Computed values

Q: What does BEEF-vdW give for tetragonal MgCsAs (P4/nmm)?
A: The K0 is 17 GPa.

Q: What does PET-OMat-S (machine-learned potential) give for cubic AlNiPtTi (F4̄3m)?
A: The K0 is 175 GPa.

Q: What does PET-MAD-S 1.6 (machine-learned potential) give for cubic Pt₆Mg₂C (Fm3̄m)?
A: The K0 is 164 GPa.

Q: What does DFT (PBEsol) give for trigonal In₂GaSb₃ (P3m1)?
A: The K0 is 45 GPa.

Task: estimate the rVV10 result for trigonal ReHfS₂Te₂ (P3m1).
Answer: K0 42 GPa

Task: estimate the DFT (PBEsol) result for vacancy-ordered double perovskite cesium tellurium chloride (Fm3̄m).
Answer: K0 11 GPa

Task: estimate the DFT (PBEsol) result for hexagonal Zn₃LaAg₂ (P6/mmm).
Answer: K0 90 GPa

Q: What does PET-OMAD-S (machine-learned potential) give for tetragonal Au₂ZnCaBa (I4̄m2)?
A: The K0 is 48 GPa.

Q: What does MACE-MPA-0+D3(BJ) (machine-learned potential) give for monoclinic Zn₂PbCs₂Te₄ (C2/m)?
A: The K0 is 21 GPa.

Task: estimate the DFT (PBEsol) result for ScHf2N2 (Immm).
Answer: K0 179 GPa

Q: What does PET-MAD-S 1.6 (machine-learned potential) give for orthorhombic Rh₅Ta₃ (Amm2)?
A: The K0 is 212 GPa.

Task: estimate the rev-vdW-DF2 result for tetragonal LaPtGe₂Sn (I4mm).
Answer: K0 83 GPa

Task: estimate the SevenNet-l3i5 (machine-learned potential) result for orthorhombic Zn₃CaMgSe₅ (Imm2).
Answer: K0 48 GPa

Q: What does PET-OMat-S (machine-learned potential) give for tetragonal Al₄P₂AsSb (P4̄m2)?
A: The K0 is 68 GPa.

Task: estimate the DFT (PBEsol) result for orthorhombic W₂Ta₂CN₃ (Pmm2).
Answer: K0 376 GPa

Task: estimate the PET-OMat-S+D3(BJ) (machine-learned potential) result for La4N2O3 (C2/m).
Answer: K0 88 GPa

Q: What does hybrid DFT (HSE06) give for trigonal Zn₂Ag₂LaBa (P3̄m1)?
A: The K0 is 38 GPa.

Task: estimate the DFT (PBEsol) result for cubic GaPtNb (F4̄3m).
Answer: K0 184 GPa

Task: estimate the DFT (PBEsol) result for tetragonal AlMgSr₂ (P4mm).
Answer: K0 22 GPa

Task: estimate the hybrid DFT (HSE06) result for Ru2CuAl3 (Amm2).
Answer: K0 177 GPa

Task: estimate the DFT (PBEsol) result for rhombohedral ZnHg₃SeTe₃ (R3m).
Answer: K0 45 GPa

Task: estimate the DFT (PBEsol) result for Fr2KAsH2F4 (I4/mmm).
Answer: K0 29 GPa

Task: estimate the SevenNet-0+D3(BJ) (machine-learned potential) result for monoclinic potassium nitrite (C2).
Answer: K0 17 GPa

Task: estimate the PET-MAD-S 1.6 (machine-learned potential) result for trigonal In₃PAsSb (P3m1).
Answer: K0 53 GPa